With r2SCAN, we obtain for SnRh2Ba in R-3m (-0.75% strain applied along the [0001] axis) a computed energy band gap of 0.0 eV.